Computed values

When orthorhombic La3AlC3 in Pnma, orthorhombic is calculated with r2SCAN, the volume-normalized absorption cross-section of a small spherical particle in water, averaged over λ = 400–700 nm is 10.4 μm² per μm³.

When orthorhombic Ta4NbB6 in Cmmm, orthorhombic is calculated with r2SCAN, the modulus of elasticity in shear is 227 GPa and the elastic modulus (E) is 545 GPa.

When Ir7B3 in P63mc is calculated with r2SCAN, the volumetric mass density is 18.89 g/cc, the energy relative to competing phases is 169 meV per atom, the cohesive energy of the solid is 6.86 eV atom⁻¹ and the density of states at the Fermi level is 0.75 per eV per atom.

We ran r2SCAN on a tetragonal MnPd2Ag(114) slab in I4/mmm, tetragonal and found that its work function Φ is 4.41 eV.

When tetragonal Hf2TiO6 in P4_2/mnm, tetragonal is calculated with Boltzmann equation in r2SCAN, the Wigner coherence term as a fraction of the total lattice thermal conductivity at room temperature (r2SCAN, Boltzmann transport) is 8.00 %, the ratio of maximum to minimum directional lattice thermal conductivity at room temperature from the Boltzmann transport equation with the r2SCAN functional is 1.16, the lattice thermal conductivity along the least conductive direction at room temperature (BTE, r2SCAN) is 7.11 W m⁻¹ K⁻¹, the mode-averaged phonon linewidth normalized by frequency at room temperature with the r2SCAN meta-GGA is 3.2 % and the orientationally averaged κ_lat at room temperature from r2SCAN is 7.5 W m⁻¹ K⁻¹.

We ran r2SCAN on hexagonal ScRu6P4 in P-6m2, hexagonal and found that its transport spin polarization (negative if minority spins dominate) is 0.00 %, its minimum plasma energy ħω_p over all directions is 2.04 eV, its free-carrier plasma frequency along the direction where it is highest is 4.45 eV, its ρλ product is 20.1 10⁻¹⁶ Ω m², its resistivity–mean free path product along the most favorable axis is 9.7 10⁻¹⁶ Ω m² and its ρλ along the worst axis is 43.6 10⁻¹⁶ Ω m².

When the (201) surface of LiSrN in P42/mmc is calculated with r2SCAN+rVV10, the surface energy is 0.95 J m⁻².

We ran r2SCAN on monoclinic Ag2HgGeTeSe3 in Cm, monoclinic and found that its λ (r2SCAN, 0.1 holes/atom) is 0.38, its r2SCAN ωln for hole doping of 0.1 per atom is 5.1 meV, its Tc (anisotropic, r2SCAN, 0.1 holes/atom) is 0.2 K and its r2SCAN superconducting transition temperature at a doping of 0.1 holes per atom is 0.1 K.

We ran r2SCAN0 on monoclinic Ba2Si3O8 in P2_1/c, monoclinic and found that its calculated E_gap is 7.39 eV.

We ran r2SCAN+D4 on GaSe2 in P-1 and found that its calculated smallest direct gap is 0.74 eV.

When a monoclinic Pd5Te2(100) slab in C2/c, monoclinic is calculated with r2SCAN, the work function Φ is 4.71 eV.

We ran r2SCAN on a tetragonal Zr4Cu3(001) slab in I4/mmm, tetragonal and found that its work function Φ is 3.99 eV.

We ran Boltzmann equation in r2SCAN+rVV10, with Mg's mass set to 112.4 on orthorhombic Mg2Cd3Se5 in Cmc2_1, orthorhombic (temperature: 300, mass of: Mg, mass: 112.4) and found that its coherence fraction κC/(κP + κC) at room temperature from r2SCAN BTE calculations with one element's mass modified is 4.41 %, its four-phonon scattering fraction for heat-carrying modes at room temperature from the Boltzmann transport equation with r2SCAN and an altered atomic mass for one element is 28.0 %, its mean free path Λ50 at which the normalized cumulative κ_lat reaches 0.5 (r²SCAN BTE, one element's mass modified, T = 300 K) is 140.6 nm, its κph,a (300 K, r2SCAN BTE, modified mass for one atomic species) is 4.66 W m⁻¹ K⁻¹, its κl,b (300 K, BTE, r2SCAN, mass substitution on one element) is 4.87 W m⁻¹ K⁻¹ and its r²SCAN Boltzmann transport lattice thermal conductivity κ_lat along c at room temperature with an artificial mass for one element is 5.67 W m⁻¹ K⁻¹.

When monoclinic BaAuO2 in C2/m, monoclinic is calculated with r2SCAN, the volumetric mass density is 8.42 g/cc, the energy relative to competing phases is 54 meV per atom and the cohesive energy of the solid is 4.42 eV atom⁻¹.

We ran r2SCAN on a tetragonal Fe2MnAl(110) slab in I4/mmm, tetragonal and found that its surface energy is 2.10 J m⁻².

We ran PBEsol on orthorhombic Y2Zn3 in Cmcm, orthorhombic and found that its volumetric mass density is 6.03 g/cc, its energy relative to competing phases is 31 meV per atom and its density of states at the Fermi level is 0.82 per eV per atom.